compound, symmetry, case, theory, remark, result
Hf3PtS8, -, "neutral missing S atom (site 1 of 4) in a sheet, 36-atom supercell, referenced to the pure elements", DFT (PBEsol), -, formation energy 1.68 eV
trigonal FeIO6Sr, "P312, #149", "Cl incorporated on the I sublattice, 1 out of 6", PBEsol+DMFT, not the ground state, largest lasting moment of a d shell in the paramagnet 4.705 μB; largest instantaneous moment of a d shell 4.732 μB
monoclinic Ca3Ga3Ni2(010) surface, "C2/m, #12", film 4.1 angstroms in thickness, HSEsol, -, work function 2.47 eV
cubic AuInSn, "F-43m, #216", -, DFT (r2SCAN), -, lattice constant a 6.652 Å; density 9.715 g/cm³; mean distance to the nearest neighbour 2.880 Å; mean distance from Au to its 8 nearest neighbours 2.880 Å
TiPd7, I4/mmm, "(100) surface, 9.7 Å film", optB88-vdW, -, density of states within about 0.2 eV of the Fermi level 0.768 states/eV per atom
Fe5Ir, P4/mmm, "(110) surface, 7.9 Å film", DFT (r2SCAN), -, density of states within about 0.2 eV of the Fermi level 0.723 states/eV per atom; spin polarisation near the Fermi level -55.22 %; largest spin moment on one atom 3.210 μB
rhombohedral copper(III) fluoride (CuF3), "R-3c, #167", "Au incorporated on the Cu sublattice, 1 out of 8", vdW-DF2, -, substitution energy 1.29 eV
tetragonal AgAl4Au3La2, "P-4m2, #115", "neutral Au on the Al site (site 2 of 3), supercell size: 30 atoms", HSEsol, -, density of states within about 0.4 eV of the Fermi level 0.467 states/eV per atom
NaHf2N3, P-3m1, "Sr substituting for Na, 1 in 4", DFT (r2SCAN), -, theoretical widest gap near the Fermi level 1.716 eV; theoretical gap between filled and empty levels 0.000 eV
monoclinic In2N3O6Tl, "C2, #5", -, hybrid DFT (HSE06), -, theoretical band gap 2.18 eV
monoclinic In5Sn6, "C2/m, #12", -, SOGGA, -, density of states within about 0.4 eV of the Fermi level 0.493 states/eV per atom
rhombohedral Cd3MgSTe3(11-20) surface, "R3m, #160", film 8.9 angstroms in thickness, HISS, doubtful: it includes the strain energy of another functional's geometry, surface energy 0.27 J/m2